First-principles data

[r²SCAN] rhombohedral LaOF: phonon cutoff frequency = 531 cm⁻¹, highest zone-centre LO frequency = 531 cm⁻¹, phonon band centre = 252 cm⁻¹, Debye temp. (from avg. phonon frequency) = 484 K, largest phonon DOS gap = 0 cm⁻¹, zero-point energy (ZPE) = 47.0 meV per atom
[r²SCAN] RhGeSbO6 in P-31c: average energy of the polar longitudinal-optic modes = 81 meV
[r2SCAN+U and HSE06] perovskite RbVF₃: optical permittivity ε_opt = 2.35, ε_ion = 3.19, refractive index = 1.53, optical birefringence = 0.000, reflectance R (hν < Eg) = 0.044, electronic polarisability = 5.43 Å³ per formula unit
[r²SCAN] Cd₄TeSe₃ in P-43m, #215: electron-phonon contribution to the band gap temperature coefficient at 300 K (fixed lattice) = -0.27 meV/K, zero-point vibrational correction to the bandgap without lattice expansion = -45 meV, constant-volume vibrational band-gap renormalisation at 300 K = -109 meV
[r²SCAN] β-NaN₃: highest LO frequency of the IR-active modes = 2274 cm⁻¹
[r2SCAN+rVV10] BaCa₃Se₄ in P4/mmm, #123, calculated at 300 K: lattice contribution to the thermal conductivity = 4.0 W/(m·K), phonon thermal conductivity of the isotopically pure crystal = 4.1 W/(m·K), κ_lat (grain size 100 nm) = 2.6 W/(m·K), thermal diffusivity of the lattice = 2.9 mm²/s, volumetric specific heat at constant volume = 1.39 MJ/(m³ K), heat-capacity-weighted phonon–phonon linewidth in per cent of frequency = 4.3
[r2SCAN + SOC] SrYAgTe₂S in Cmcm, #63, electrons (remark: The undoped crystal's own electrons and holes change the coefficient by 10 μV/K or more up to 10¹⁸ per cm³ at 900 K, and the second set's often at heavier doping and lower temperature too. Those values hang on the gap, and on giving electrons and holes the same relaxation time. r2SCAN usually makes a gap too narrow. HSE06 gives these bands a gap of 1.39 eV): max. power factor/τ (T = 300 K) = 3.4 ×10¹⁰ W/(m K² s), max. power factor/τ (T = 600 K) = 10 ×10¹⁰ W/(m K² s), max. power factor/τ (T = 900 K) = 20 ×10¹⁰ W/(m K² s)
[r²SCAN] matlockite-type TbOCl: square root of the per-axis mean-square displacement (MSD) of Tb at 0 K = 0.031 Å, square root of the per-axis mean-square displacement (MSD) of O at 0 K = 0.052 Å, square root of the per-axis mean-square displacement (MSD) of Cl at 0 K = 0.057 Å